formula, symmetry, system, functional, remark, result
tetragonal Al4Pd3Ca2Ge, P-4m2, "point defect Y_Ca, 1 out of 8", GAM, -, density of states within about 0.4 eV of the Fermi level 0.452 states/eV per atom
Y6GaBi2, P31m, "La substituting for Y (11-fold site), 1 in 18", r2SCAN, -, density of states within about 0.4 eV of the Fermi level 1.204 states/eV per atom
tetragonal GaIn6Ca, P4/mmm, -, mTASK, -, density of states within about 0.4 eV of the Fermi level 0.365 states/eV per atom
monoclinic Ni8Ir2Fe, C2/m, -, PBEsol, -, density of states within about 0.4 eV of the Fermi level 1.365 states/eV per atom; spin polarisation near the Fermi level -18.84 %; shear modulus (Hill average) 110.3 GPa; Young's modulus (Hill average) 287.4 GPa; largest spin moment on one atom 2.886 μB; Poisson's ratio (Hill average) 0.303
Fe8Al, I4/mmm, "Pt substituting for Fe (next to 1 Al and 13 Fe), 1 in 24", r2SCAN, -, density of states within about 0.4 eV of the Fermi level 0.668 states/eV per atom; spin polarisation near the Fermi level -48.07 %; net spin moment of the cell 59.55 μB; largest spin moment on one atom 2.790 μB
gamma-titanium aluminide, P4/mmm, "point defect Na_Ti, 1 out of 16", r2SCAN, -, density of states within about 0.4 eV of the Fermi level 0.808 states/eV per atom
orthorhombic Bi2In3ScO4, Amm2, -, r2SCAN, -, density of states within about 0.4 eV of the Fermi level 0.232 states/eV per atom
triclinic V3TiO8, P1, "point defect Al_V (site 1 of 3), 1 out of 9", r2SCAN, "doubtful: the average over energy may be far from the value at the Fermi level itself, and can even change the other way", density of states within about 0.4 eV of the Fermi level 0.185 states/eV per atom; spin polarisation near the Fermi level 98.79 %
tetragonal Au4La, I4/mmm, -, LDA, -, density of states within about 0.4 eV of the Fermi level 0.376 states/eV per atom
tetragonal Ga10PdSr2, I4/mmm, "point defect Na_Sr, 1 out of 4", BEEF-vdW, -, density of states within about 0.4 eV of the Fermi level 0.297 states/eV per atom
cubic USi3 (uranium trisilicide), Pm-3m, "point defect Lu_U, 1 out of 8", r²SCAN+SOC, -, density of states within about 0.4 eV of the Fermi level 0.721 states/eV per atom
tetragonal Cu5Mo, P4/mmm, "point defect Pd_Cu (site 2 of 3), 1 out of 45", PBEsol, doubtful, density of states within about 0.4 eV of the Fermi level 0.482 states/eV per atom
tetragonal Al3GaPt4Sr2, P-4m2, "point defect Pt_Al[0] (4-fold site), supercell of 30 atoms", HSE06, -, density of states within about 0.4 eV of the Fermi level 0.358 states/eV per atom
orthorhombic Al2Pt2Co2NbTi, C222, -, AM05+SOC, -, "density of states within about 0.4 eV of the Fermi level 0.717 states/eV per atom; largest spin moment on one atom 0.422 μB; largest orbital moment on one atom, in size 0.016 μB"
monoclinic In3Sr7O2, P2/m, -, HSE06, -, density of states within about 0.4 eV of the Fermi level 0.342 states/eV per atom
tetragonal Al2CuPt2CrTi2, P-4m2, -, HSE06, -, density of states within about 0.4 eV of the Fermi level 0.264 states/eV per atom
trigonal V2TiHf2S10, P-3m1, "point defect Fe_V, 1 out of 6", HSE06, "doubtful: the cells may differ in a second way, such as a distortion that only some of them made, so their differences needn't come from the stated change", density of states within about 0.4 eV of the Fermi level 0.098 states/eV per atom; spin polarisation near the Fermi level 82.28 %
tetragonal Mo2W5Nb, I4/mmm, "point defect Vac_W[0] (next to 8 W), supercell of 32 atoms", r2SCAN, -, density of states within about 0.4 eV of the Fermi level 0.495 states/eV per atom
monoclinic CoZr2Ge2, C2/m, "point defect Hf_Zr (15-fold site), Hf doping level: 25%", r²SCAN+rVV10, -, density of states within about 0.4 eV of the Fermi level 0.608 states/eV per atom
SrAgSi, P63/mmc, "Ba substituting for Sr, 1 in 8", PBEsol, -, density of states within about 0.4 eV of the Fermi level 0.700 states/eV per atom
Ta3TiSi4, Cmc21, -, HSE12s+SOC, -, density of states within about 0.4 eV of the Fermi level 0.402 states/eV per atom; energy of mixing from TiSi and TaSi in the Pnma structure -16.42 meV/atom
hexagonal Al3NiMg2, P6_3/mmc, -, MS-B86bl, -, density of states within about 0.4 eV of the Fermi level 0.318 states/eV per atom
orthorhombic PtIrFeV, Pmmm, -, OFR2, doubtful, density of states within about 0.4 eV of the Fermi level 0.661 states/eV per atom; spin polarisation near the Fermi level -49.65 %; largest spin moment on one atom 2.722 μB
SrPdCuAsSb, Cmme, "Ge substituting for As, 1 in 6", LDA, -, density of states within about 0.4 eV of the Fermi level 0.407 states/eV per atom